At the r2SCAN level, Th2Ta4Al7 (space group R-3m) shows a magnetization M of 0.00 μ_B/atom.

At the HSE06 level, ordered Ba0.5Ca0.5SiN2 (space group P2_1/c, #14) shows a theoretical band gap E_g of 4.53 eV.

According to r2SCAN+rVV10, BaThSbS (001) (space group P4/nmm, #129) has a work function Φ of 1.19 eV.

At the HSE06 (on a learned potential's structures, which DFT didn't relax again where its forces were small, with any size correction from that potential's own relaxations, and in HSE06's lattice) level, SrCo2F6 (space group P-31m, #162) shows an activation energy for fluorine migration in all three dimensions by the vacancy mechanism, calculated with HSE06 of 0.87 eV.

At the PBEsol level, Au2Ti7N6 (space group P-3m1) shows a magnetization M of 0.00 μ_B/atom.

According to RPBE, ScTiN2 (100) (space group I4_1/amd, #141) has an energy of hydrogen adsorption with the revised Perdew–Burke–Ernzerhof (RPBE) functional of 0.46 eV.

According to PBEsol, NdThNi4 (20-23) (space group P6/mmm, #191) (spin-unpolarized) has a work function Φ of 3.33 eV.

According to a learned potential, on slabs that it relaxed and DFT didn't, Nd2Pd2Pb (space group P4/mbm, #127) (face: (0 0 1)) has a Wulff-averaged surface energy from slabs optimized by a machine learning interatomic potential without DFT relaxation of 1.24 J/m², a percentage area of the dominant form in the equilibrium habit, from slabs optimised with a machine-learned interatomic potential and not DFT of 38 %, an equilibrium crystal shape (ECS) flatness (slabs relaxed by ML potential, not DFT) of 1.06, an equilibrium morphology elongation (slabs optimised with an ML potential, not with DFT) of 1, a sphericity of the equilibrium crystal shape from slabs relaxed with a machine-learning potential rather than DFT of 0.96 and an area fraction of {001} facets in the Wulff shape (MLIP-relaxed slabs, no DFT relaxation) of 0.00 %.

At the r2SCAN level, ThHfZrN4 (131) (space group Cmc2_1, #36) shows a specific surface energy of 1.49 J/m².

At the r2SCAN level, Ni3Rh2AgGa4Bi (001) (space group P4/nmm, #129) (spin-unpolarized) shows a work function Φ of 4.10 eV.

At the r2SCAN level, a neutral oxygen vacancy (VO) in Mg3Ni4ScTi8O24 (space group R-3, #148) (O-rich) shows a defect formation enthalpy ΔH_f of 5.57 eV.

At the r2SCAN level, MgZnHfO4 (100) (space group P4_122, #91) shows a specific surface energy of 1.44 J/m².